Computed values

α-As2Se3, niobium-on-arsenic substitution (NbAs), site 4e (3 × Se, mean bond length 2.43 Å) by G0W0@r2SCAN + r2SCAN+rVV10 relaxation energies (remark: less sure for a partly filled d or f shell; a charge may not be stable; not converged with the cell's size; not checked against measurements) => E(−/2−) - E_VBM 1.58 eV
wurtzite AlN (space group P6_3mc, hexagonal), aluminum antisite on the nitrogen site (AlN), M_tot = 2 μ_B at q = +2, M_tot = 3 μ_B at q = +1 by DFT (r2SCAN) (remark: such values missed their lab check) => 0 K emission peak width (FWHM) for capture of a CBM electron by the +2 charge state 0.47 eV, free-to-bound emission linewidth at 0 K (hole capture in charge state +1) 0.40 eV
diffusion of the pair of substitutional S and a vacancy on Ir sites in bulk CsCl-type IrAl by RPBE (remark: not checked against measurements) => E_m 4.12 eV
Al3Sc (space group Pm-3m, cubic), L1_2 structure, at 2 GPa hydrostatic tension, uniaxial tension along [111], other stresses relaxed, stress and strain measured from the hydrostatically stretched state by DFT (r2SCAN) => lateral strain in the [1-10] direction at 15% elongation -1.3 %, lateral strain in the [1-10] direction at 17.5% elongation -1.4 %, lateral strain in the [1-10] direction at 20% elongation -1.5 %, lateral strain in the [1-10] direction at 22.5% elongation -1.6 %
γ-InSe (R3m) with As on 3.12% of the Se sites (5.3×10²⁰ cm⁻³), bulk layered crystal, periodic array of neutral dopants, site beside 3 In (in its layer's lower half, along z), at the undoped r2SCAN+rVV10 lattice, site symmetry 3m, no spin-orbit coupling by r2SCAN on r2SCAN+rVV10 geometries (remark: not checked against measurements; another form is close in energy, and other methods may prefer it) => ε_v − ε_F 0.275 eV, conduction band minimum relative to the Fermi level 1.006 eV
amorphous InGaZnO4 of low density (5.24 g/cm³), O vacancy holding one H (charge 0; as H on metal; the missing O was bonded to 2 In and 2 Zn; nearest metals Zn at 1.8 Å, Zn at 2.0 Å, Ga at 3.3 Å, In at 3.3 Å and In at 3.4 Å) by LAK on r2SCAN geometries (remark: not checked against measurements; a learned potential made the glass; it may ionize in a larger cell; this form is never the stable one in HSE06) => standard deviation of the full EPR spectrum due to In, Ga and H hyperfine splittings 558.5 mT, root-mean-square width of the entire electron spin resonance spectrum arising from indium, gallium and hydrogen hyperfine interactions (neglecting the nucleus that broadens it most) 16.7 mT, spin participation ratio (as a fraction of a cell of about 170 atoms) 0.032
Si(111), with one F on each top Si atom, after adsorbing 5.2 F per nm², reaction HF(g) → F(surface) + 1/2 H2(g), 1.15 nm² cell by r2SCAN+rVV10 (remark: this method missed its lab check on metals; a rebuilt layer, which a real surface needn't reach) => integral reaction energy at this coverage, averaged from zero coverage -1.11 eV
a free-standing (010) film of 6 cation layers cut from polar orthorhombic (Pca21) HfO2, polar axis c, with 1 H2O taken up on each face per 26 Å² cell by r2SCAN+rVV10 (remark: this method missed its lab check; the bare film is only metastable) => adsorption energy per H2O relative to the bare film (negative if favorable) -2.136 eV
a-SiO2 with 4.1 surface OH sites per nm², band of the O-H stretch of OH bonded to Si (2 modes per cell) at the reacting site before the step O-H* + SiMe3(NEt2) → O-SiMe2(NEt2)* + CH4, 1.5 nm² supercell by rev-vdW-DF2 (remark: one small patch, and a learned potential made the glass) => average length of the stretching bonds 0.970 Å
Ir(111) (clean), band of the C-H stretch of CH3 bonded to N (the lower in wavenumber of 2 such; 3 modes per cell) at the reacting site after the step Ti(NMe2)4 → Ti(NMe2)3* + NMe2*, 1.0 nm² supercell by r2SCAN+rVV10 (remark: the product may have lower forms) => average length of the stretching bonds 1.103 Å, longitudinal interatomic force constant (Cartesian IFC) of the bond 26.5 eV/Å²
aqueous cleavage of the Si-Si bond of SiF3-SiH2PH2 (a cluster model of phosphorus-doped silicon) by F⁻, 3 additional explicit water molecules, 1 M etchant, associative mechanism by LC-ωPBE-D3(BJ)/SMD//B3LYP-D4 (remark: this method missed its lab check) => ΔG‡ at 25 °C (maximum rise in G from the reactants or any prior minimum) 84.9 kJ mol⁻¹, log10 of the reaction rate per bond in 1/s from the Eyring equation at 25 °C with 1 M etchant -2.1
reaction AlH2* + CuI* → AlH2I* + Cu* on Cu(111) by rev-vdW-DF2 (remark: this method missed its lab check) => E_act vs. separately adsorbed reactants 0.09 eV
CoAl (space group Pm-3m), in uniaxial strain normal to (100), lateral lattice held by DFT (r2SCAN) (remark: run without spin, though a magnetic state lies lower at the highest stress; past the first instability in r2SCAN) => true tensile stress at 66% strain 40.9 GPa, true tensile stress at 69% strain 40.2 GPa
N on O's site with added H near the interface of amorphous SiO2 on amorphous InGaZnO4, 1.3 Å into the amorphous SiO2 from interface 1 by hybrid DFT (HSE06) (remark: one site in one model; not checked against measurements) => binding energy relative to interstitial H 4.1 Å into amorphous SiO2, bound positive, midgap Fermi level of amorphous InGaZnO4 1.72 eV, binding energy relative to interstitial H 4.1 Å into amorphous SiO2, bound positive, Fermi level at the amorphous InGaZnO4 conduction band edge 2.32 eV
CH3-precovered (7.8 nm⁻²), Si-terminated NbSi2(10-12) with adsorbed SiH3SiH2, 1.53 nm² surface supercell by rev-vdW-DF2 (remark: the surface itself rearranges; the layer rearranges into a higher form than its reference, and a lower one may exist; may include a further rebuilding of the surface) => total net Bader charge summed over the adsorbate atoms -0.54 e, adsorption-induced work function change 0.15 eV, highest-frequency harmonic mode of the adsorbate 2146 cm^-1
F-43m BP with [C_P] = 1.3×10²¹ cm⁻³ (3.12% of P sites), neutral dopants in a periodic supercell, undoped r2SCAN lattice parameters, without SOC by DFT (r2SCAN) (remark: not checked against measurements) => ε_v − ε_F 0.351 eV, conduction band minimum relative to the Fermi level 1.755 eV
polar o-Hf0.5Zr0.5O2 co-doped on the cation sublattice with Y (6.25%) and Ta (6.25%), (001)-oriented film at +2% epitaxial strain, biaxial, one Hf14Zr14Y2Ta2O64 special quasirandom structure, uniform switching in which polar layers become spacers and vice versa by DFT (r2SCAN) (remark: not checked against measurements) => switching barrier E_b 4.6 meV per formula unit, energy of the switched state referenced to the as-built state, dopants staying on the same sites -2.4 meV per formula unit, spontaneous polarisation along c, taken as half the switched charge 41.9 μC cm⁻²
near-interface Ga dangling bond backed by three N, Al2O3 on Al0.25Ga0.75N(0001), 0.9 Å into the Al0.25Ga0.75N from interface 1, the Ga face, (0001), of Al0.25Ga0.75N against Al2O3, total charge 0, reaction: Ga-H → bare Ga + H on a nearby anion by HISS (remark: one path at one site in one model; not checked against measurements) => activation energy of the forward reaction 2.69 eV, E_a,rev 0.84 eV, ΔE_rxn 1.85 eV
single Ta adatom on free-standing pristine monolayer 1H-MoS2 under 4% biaxial tensile strain, in its most strongly bound position by r2SCAN+rVV10 => M_tot 1 μB
loss of one H atom from adsorbed CH3C(C)NH2 to the Co/Si-terminated CoSi2(110) surface, leaving CH2C(C)NH2* and H* by optB88-vdW//rev-vdW-DF2 (remark: not checked against measurements) => ΔE of reaction with adsorbates at infinite separation 0.49 eV
a-Ga-Zn-O (cation ratio Ga:Zn = 1:1), O atom (bonded to 2 Ga and 1 Zn; 3.23 Å from the defect) at interstitial H (charge -1; as a hydroxyl; nearest metals Zn at 2.5 Å, Ga at 2.6 Å, Ga at 2.6 Å, Zn at 2.7 Å and Zn at 2.9 Å) by LAK on r2SCAN geometries (remark: such values missed their lab check; a learned potential made the glass; metals trap two of the electrons) => ¹⁷O NMR quadrupolar coupling parameter C_Q 3.77 MHz
uncovered Ag(111) surface, reaction WCl5 → WCl4* + Cl* (dissociative adsorption), surface cell area 1.15 nm² by r2SCAN+rVV10 (remark: not checked against measurements) => binding energy before reaction (negative if bound) -2.06 eV, product energy referenced to the separated reactants -1.83 eV, ΔE_rxn from the separated reactants to the product, at the most favourable site found -1.98 eV
SnO2 with an amorphous structure, one H2 molecule, lowest-energy site in one cell, centered 1.55 Å from the nearest atom of the pristine glass, shortest contact H–O 2.14 Å by rev-vdW-DF2 on r2SCAN+rVV10 geometries (remark: not checked against measurements; a learned potential made the glass; bonds of the glass change; for the intact gas, which may also react with the glass) => solution energy (relative to the free gas, negative if bound) 0.47 eV
Si-H bond scission in Si(OSiH3)2(SiH3)-H by water, helped by NH3, in aqueous solution (cluster model of native silicon oxide), 3 additional explicit water molecules, 1 M etchant, associative mechanism by ωB97M-V/SMD//B3LYP-D4 (remark: this method missed its lab check) => Gibbs energy change ΔG for forming the prereaction complex from the separated reactants at 25 °C 35.9 kJ mol⁻¹, first transition-state free energy with respect to infinitely separated reactants (silicon–oxygen bond formation and hydrogen transfer, 25 °C) 47.0 kJ mol⁻¹, Gibbs free energy of the intermediate (adduct) relative to the separated reactants at 25 °C 29.6 kJ mol⁻¹, ΔG(TS2, Si–H cleavage + H transfer) vs. separated reactants at 25 °C 64.0 kJ mol⁻¹, product-complex free energy at 25 °C, referenced to the free reactants -77.3 kJ mol⁻¹
atomic Cl adsorbed on Ni-terminated δ-Ni2Si(100) (axes b < a < c) precovered with 5.7 Cl per nm², 1.05 nm² surface supercell by optB88-vdW//rev-vdW-DF2 (remark: the same calculation in rev-vdW-DF2 missed its lab check on clean surfaces) => adsorbate binding energy (negative = attractive) -3.17 eV, adsorption energy relative to that on the clean surface (positive = destabilized) 0.33 eV
Ru(0001) (clean surface), O atom (bonded to C, and to Ru of the surface; one of 2 alike) of intact adsorbed Co(CO)3(NO), areal coverage of 0.99 per square nanometer by RPBE ΔSCF on r2SCAN+rVV10 geometries (remark: not checked against measurements; partly dissociated, with a bond stretched by over 18%) => O 1s BE shift (after adding the work function of the surface without adsorbates, reference: O attached to C in Co(CO)3(NO) vapor) -3.96 eV
H-terminated diamond(100)-(2×1), one H per dimer atom, after adsorption of 2.0 HCl per nm², surface unit cell of 1.01 nm² by r2SCAN+rVV10 (remark: a rebuilt layer, which a real surface needn't reach; this method missed its lab check on level shifts) => ΔE_vac vs. the unmodified surface (referenced to the potential deep in the slab) 0.71 eV
C dangling bond (backed by three Si) with added OH near the interface of Al2O3 on 4H-SiC(0001), at a depth of 1.0 Å in 4H-SiC, measured from interface 2 between its C face (000-1) and Al2O3 by DFT (r2SCAN) (remark: one site in one model; involves a charge that breaks a bond of the interface's own; its depth differs with its charge; this method missed its lab check) => O-H bond length, charge state -2 0.973 Å, harmonic-approximation O-H stretch wavenumber ν̃ at q = -2 3566 cm^-1, fundamental O-H stretch frequency (anharmonic), charge state -2 3345 cm^-1, O-D stretch frequency in the harmonic approximation, charge state -2 2596 cm^-1, anharmonic fundamental O–²H stretch wavenumber, charge state -2 2479 cm^-1
HCOO adsorbed on Rh(211) precovered with 1.7 hfac per nm², 1.78 nm² cell, hfac: hexafluoroacetylacetonate by RPBE//rev-vdW-DF2 (remark: the same calculation in rev-vdW-DF2 missed its lab check on clean surfaces; the layer has a lower arrangement that the search missed; the search may have missed a lower arrangement of the layer) => E_form (ref. H2O(g), CH4(g), H2(g)) 1.47 eV
β-ZrF4(100), ligand transfer F* + SiBr4 → Br* + SiFBr3, which hands Br to a top Zr atom (originally bonded to 6 F), 1.54 nm² cell by ωB97M-V//r2SCAN+rVV10 (remark: r2SCAN+rVV10 missed its lab check on barriers) => intrinsic activation energy (relative to the adsorbed reactant) 0.81 eV, transition state energy with respect to the separated reactants 0.21 eV, transition-state energy relative to the adsorbed products 0.93 eV, overall barrier height with desorption, max(E_j − E_i) for state j after state i 0.81 eV
added Zn atom in a-Ru70Ta30, relaxation started from the biggest holes in the network, averaged over sites by DFT (r2SCAN) (remark: this method missed its lab check; a learned potential made the glass; some hops end in hardly any well; other atoms move most in some hops; single hops understate the barrier to diffusion) => lowest single-hop migration barrier 1.39 eV
Ti2AlN (space group P6_3/mmc, hexagonal), lithium in an interstitial position (Li_{i}) by DFT (r2SCAN) => net Bader charge of lithium 0.76 e, local magnetic moment on Li 0 μB, relaxation volume ΔV_rel 8.3 Å3, d_min(Li-Al) 2.15 Å, d_min(Li-Ti) 2.79 Å